Computed values

Calculations on zirconium ruthenium silicide (ZrRuSi) (space group #189) (+3% (11-20) biaxial strain) with revTPSS yield a DOS within ~0.2 eV of E_F of 0.454 states/eV per atom, an energy difference ΔE with respect to the unstrained lattice of 30.42 meV per atom and a direction-averaged in-plane stress σ_ip (positive for tension) of 9.896 GPa.
With revTPSS, we obtain for magnesium titanium boride (Mg2TiB6) (space group #65) a DOS within ~0.2 eV of E_F of 0.213 states/eV per atom.